First-principles data

At the HSE06 level, Ba2Fe2O5 (barium iron oxide) (P4/mmm) shows a theoretical minimum direct energy gap of 2.57 eV.